Computed values

DFT-PBEsol gives a neutral Co-on-Cu antisite (next to 8 Al, 5 Cu and 1 Ru) in Ru2CoCu2Al5 (P4mm) (40-atom cell, from the pure elements) an E_f of -0.4 eV.
r2SCAN+SOC predicts that an Au1 Ca1 In1 Mg1(110) slab (#12) (d_slab = 4.1 Å) has a surface formation energy of 0.9 J m-2.